Calculations on monoclinic TaNbO5 [Pm] ((010) biaxial strain, ε = -1%) with GGA-PBE (remark: doubtful) yield a hole effective mass (harmonic mean over directions) of 2.172 m₀.
With LDA, we obtain for a sheet of Mo2SSe3 (+1.6% biaxial strain in its plane) (remark: doubtful) a hole effective mass (harmonic mean over directions) of 4.481 m₀.
Calculations on monoclinic ZnCdSSe [Pm] (+2% [010] uniaxial strain) with GLLB-SC yield a hole effective mass (harmonic mean over directions) of 0.331 m₀.
With GGA-PBEsol, we obtain for BaSnO3 [Imma] (on the lattice of SrSnO3) (remark: doubtful) a hole effective mass (harmonic mean over directions) of 0.933 m₀.
Calculations on a sheet of MoS3 with LDA yield a hole effective mass (harmonic mean over directions) of 1.460 m₀.
With GGA-PBEsol, we obtain for monoclinic Ti2SnO6 [C2] ((001) biaxial strain, ε = +2%) (remark: doubtful) a hole effective mass (harmonic mean over directions) of 2.873 m₀.
Calculations on monoclinic Sc4AlGaN6 [C2/m] with GGA-PBE yield a hole effective mass (harmonic mean over directions) of 0.540 m₀, a G_H of 125.8 GPa, an E_VRH of 313.4 GPa, a Poisson's ratio ν_H in the Hill approximation of 0.246 and a longitudinal wave speed c_L in a polycrystal of 8.943 km s⁻¹.
Calculations on NaSbF6 [Fm-3m] with AM05 (remark: doubtful) yield a hole effective mass (harmonic mean over directions) of 5.001 m₀.
With GGA-PBE, we obtain for orthorhombic GeSi2O6 [C222] (+0.5% [100] uniaxial strain) (remark: doubtful) a hole effective mass (harmonic mean over directions) of 2.801 m₀.
With GGA-PBE, we obtain for monoclinic BiSbS3 [C2] ((100) biaxial strain, ε = +1.2%) a hole effective mass (harmonic mean over directions) of 1.104 m₀, an E(ε) − E(0) of 0.726 meV atom⁻¹ and a ⟨σ_∥⟩ (tension positive) of 0.436 GPa.
Calculations on orthorhombic BeBrCl [Pbam] (-2% [001] uniaxial strain) with PBE+D3(BJ) yield a hole effective mass (harmonic mean over directions) of 2.261 m₀, an E(ε) − E(0) of 1.748 meV atom⁻¹ and a uniaxial stress (+ tensile, − compressive) of -1.076 GPa.
Calculations on K2NaAlF6 [Fm-3m] (-1% biaxial strain in the (111) plane) with PBE+D3(BJ) (remark: doubtful) yield a hole effective mass (harmonic mean over directions) of 3.595 m₀.
Calculations on rhombohedral Zn3InAlO6 [R3m] with GGA-PBEsol (remark: doubtful: the gap is so narrow that the bands may be inverted) yield a hole effective mass (harmonic mean over directions) of 0.533 m₀.
With revTPSS, we obtain for KSbF6 [P42/mcm] (at 2.5 GPa) a hole effective mass (harmonic mean over directions) of 5.385 m₀.
With GGA-PBEsol, we obtain for YIn2AlO6 [R3] (-0.8% uniaxial strain along [0001]) a hole effective mass (harmonic mean over directions) of 2.162 m₀, an E(ε) − E(0) of 0.517 meV atom⁻¹ and a uniaxial stress (+ tensile, − compressive) of -1.438 GPa.
Calculations on monoclinic SrC2N2Te2 [C2/c] with r²SCAN (remark: doubtful) yield a hole effective mass (harmonic mean over directions) of 1.288 m₀.
With GGA-PBE, we obtain for Sn2GeSiO8 [Pmmm] a hole effective mass (harmonic mean over directions) of 1.696 m₀.
Calculations on trigonal InPO4 (indium orthophosphate) [P3121] (+3% [1-100]/[11-20] shear strain) with r²SCAN (remark: doubtful) yield a hole effective mass (harmonic mean over directions) of 3.533 m₀.
Calculations on monoclinic HfGeO4 (hafnium germanate) [Pc] with GGA-PBE (remark: doubtful) yield a hole effective mass (harmonic mean over directions) of 4.073 m₀.
Calculations on tetragonal ZrGeO4 (zirconium orthogermanate) [P-4m2] with GGA-PBEsol (remark: doubtful) yield a hole effective mass (harmonic mean over directions) of 1.526 m₀.
With r2SCAN+D3(BJ), we obtain for orthorhombic Ta2NbPO10 [Amm2] (remark: doubtful) a hole effective mass (harmonic mean over directions) of 2.600 m₀.
Calculations on trigonal HfSi5C6 [P3m1] with GFN1-xTB (tight binding) yield a hole effective mass (harmonic mean over directions) of 1.946 m₀, a G_H of 43.17 GPa, an E_VRH of 119.7 GPa, an elastic stiffness coefficient c11 of 342.6 GPa and an elastic stiffness coefficient c12 of 108.8 GPa.
With GGA-PBE, we obtain for orthorhombic Ta2O5 (ditantalum pentoxide) [Pmmn] ((100) biaxial strain, ε = +0.75%) a hole effective mass (harmonic mean over directions) of 2.342 m₀, an E(ε) − E(0) of 1.479 meV atom⁻¹ and a ⟨σ_∥⟩ (tension positive) of 2.377 GPa.
Calculations on hexagonal In2GaAlS6 [P-6m2] with GGA-PBEsol (remark: doubtful) yield a hole effective mass (harmonic mean over directions) of 0.798 m₀.